We ran LAK on r2SCAN geometries on a Ga atom (with a share of the trapped electrons; neighbours O at 1.88, 1.89 and 1.97 Å; nearest metal Zn at 2.38 Å; 4.63 Å from the defect) at an O vacancy holding one H (charge -1; as H on metal; the missing O was bonded to 1 Ga and 3 Zn; nearest metals Ga at 1.7 Å, Zn at 1.8 Å, Zn at 2.3 Å, Zn at 2.6 Å and Zn at 3.1 Å) in amorphous ternary oxide containing gallium and zinc in a mole ratio of 1 to 5 (remark: such values missed their lab check; a learned potential made the glass; it may ionize in a larger cell; metals trap two of the electrons, and in HSE06 such forms are almost never as stable as charge +1) and found that its ⁷¹Ga C_Q is -26.1 MHz and its electric-field-gradient (EFG) asymmetry η is 0.84. We ran DFT-r2SCAN on a Ga atom (bonded to 4 O at 1.79 to 1.86 Å) in amorphous ternary oxide containing gallium and zinc in a mole ratio of 1 to 1 (defect-free, quenched sample 6) (remark: such values missed their lab check; a learned potential made the glass) and found that its ⁷¹Ga C_Q is -11.4 MHz and its electric-field-gradient (EFG) asymmetry η is 0.88. We ran LAK on r2SCAN geometries on a Ga atom (bonded to 4 O; 3.80 Å from the defect) at an O vacancy with one H 2.0 Å away (charge -1; as H on metal; the missing O was bonded to 1 In and 2 Ga; the metals nearest to the vacant site are In at 1.5 Å, Ga at 2.0 Å, Ga at 2.6 Å, Zn at 3.3 Å and Ga at 3.4 Å) in a-InGaZnO (In:Ga:Zn = 2:3:1) (remark: such values missed their lab check; a learned potential made the glass; it may ionize in a larger cell; metals trap two of the electrons, and in HSE06 such forms are almost never as stable as charge +1) and found that its ⁷¹Ga C_Q is 28.3 MHz. When a Ga atom (bonded to 4 O; 3.26 Å from the defect) at an O vacancy holding one H (charge +1; as H on metal; the missing O was bonded to 2 In, 1 Ga and 1 Zn; nearest metals Ga at 1.8 Å, Zn at 2.1 Å, In at 2.2 Å, In at 2.5 Å and In at 3.4 Å) in amorphous In-Ga-Zn oxide (In:Ga:Zn = 3:2:1) is calculated with DFT-r2SCAN (remark: such values missed their lab check; a learned potential made the glass), the ⁷¹Ga C_Q is 8.9 MHz and the electric-field-gradient (EFG) asymmetry η is 0.49. When a Ga atom (bonded to 4 O; 3.39 Å from the defect) at an O vacancy holding one H (charge +1; as H on metal; the missing O was bonded to 2 Ga and 1 Zn; nearest metals Ga at 1.7 Å, Zn at 2.1 Å, Ga at 2.8 Å, Zn at 2.9 Å and In at 3.4 Å) in a-InGaZnO (In:Ga:Zn = 2:1:2) is calculated with HSE06 on r2SCAN geometries (remark: such values missed their lab check; a learned potential made the glass; includes a lasting rearrangement of the glass), the ⁷¹Ga C_Q is -17.2 MHz. We ran DFT-r2SCAN on a Ga atom (bonded to 4 O at 1.79 to 1.89 Å) in amorphous In-Ga oxide (In:Ga = 1:5) (defect-free, quenched sample 4) (remark: such values missed their lab check; a learned potential made the glass) and found that its ⁷¹Ga C_Q is 19.0 MHz and its electric-field-gradient (EFG) asymmetry η is 0.52. We ran HSE06 on r2SCAN geometries on a Ga atom (bonded to 4 O at 1.85 to 1.91 Å) (the lower in coupling of 2 such) in a-InGaZnO (In:Ga:Zn = 1:2:1) (defect-free, quenched sample 5) (remark: such values missed their lab check; a learned potential made the glass) and found that its ⁷¹Ga C_Q is 20.9 MHz. We ran HSE06 on r2SCAN geometries on a Ga atom (bonded to 4 O at 1.85 to 1.88 Å) in Ga₂O₃ with an amorphous structure (defect-free, quenched sample 6) (remark: such values missed their lab check; a learned potential made the glass) and found that its ⁷¹Ga C_Q is 8.4 MHz.